Computed values

Q: What does rev-vdW-DF2 give for the saddle-point configuration for an inward N hop at the Al(111) surface (2.0 × 10¹⁴ N atoms/cm², between the preferred adsorption site and the preferred site up to 2.15 Å below the surface)?
A: The lower of the two N vibrational frequencies perpendicular to the path (host atoms fixed) is 364 cm⁻¹ and the N vibrational frequency (higher of two transverse modes, frozen lattice) is 563 cm⁻¹.

Task: estimate the rev-vdW-DF2 result for atomic N on the Cu(100) surface (1.7 N atoms/nm², most stable site).
Answer: ν_min(N) (lowest of 3 modes, fixed host) 245 cm⁻¹, median of the three nitrogen vibration frequencies in the rigid-lattice approximation 521 cm⁻¹ and highest of the three N normal-mode frequencies in a rigid host 523 cm⁻¹

Task: estimate the rev-vdW-DF2 result for atomic nitrogen incorporated interstitially just below the Si-terminated (111) facet of NiSi2 (2.0 × 10¹⁴ N atoms/cm², most stable position down to a depth of 2.58 Å) (remark: a whole plane shifted sideways, so it may depend on the slab's size).
Answer: ν_min(N) (lowest of 3 modes, fixed host) 400 cm⁻¹, median of the three nitrogen vibration frequencies in the rigid-lattice approximation 658 cm⁻¹ and highest of the three N normal-mode frequencies in a rigid host 750 cm⁻¹

Q: What does DFT (r2SCAN) give for an extra N atom in amorphous W2N (in one cell, at the most stable site, with nearby atoms W 2.10, W 2.12, W 2.12, W 2.16, W 2.21, W 2.22 Å away) (remark: a learned potential made the glass)?
A: The nitrogen vibrational wavenumber in the fixed host (lowest of three modes) is 468 cm⁻¹, the N local vibrational mode (LVM) frequency (middle of three, fixed host) is 490 cm⁻¹ and the highest of the three normal-mode frequencies of nitrogen in a rigid host is 555 cm⁻¹.

Q: What does DFT (r2SCAN) give for an added nitrogen atom in amorphous Ru50Ta50 (in one cell, at the most stable site, with nearby atoms Ta 2.04, Ta 2.06, Ru 2.09, Ta 2.09, Ta 2.17 Å away) (remark: a learned potential made the glass)?
A: The nitrogen vibrational wavenumber in the fixed host (lowest of three modes) is 430 cm⁻¹, the N local vibrational mode (LVM) frequency (middle of three, fixed host) is 573 cm⁻¹ and the highest of the three normal-mode frequencies of nitrogen in a rigid host is 671 cm⁻¹.

Q: What does DFT (r2SCAN) give for an added nitrogen atom in amorphous WN (in one cell, at the most stable site, with nearby atoms W 2.00, W 2.09, W 2.17, W 2.23, W 2.33 Å away) (remark: a learned potential made the glass)?
A: The nitrogen vibrational wavenumber in the fixed host (lowest of three modes) is 486 cm⁻¹, the N local vibrational mode (LVM) frequency (middle of three, fixed host) is 533 cm⁻¹ and the highest of the three normal-mode frequencies of nitrogen in a rigid host is 689 cm⁻¹.

Task: estimate the rev-vdW-DF2 result for the saddle-point configuration for an inward N hop at the Ir(100) surface (between the most favorable site in the first 2.15 Å below the surface and the most favorable one 2.15–4.3 Å down, 1.7 N atoms/nm²) (remark: the real surface reconstructs, unlike this one; the saddle leads to a state with a displaced host atom).
Answer: lower of the two N vibrational frequencies perpendicular to the path (host atoms fixed) 557 cm⁻¹ and N vibrational frequency (higher of two transverse modes, frozen lattice) 643 cm⁻¹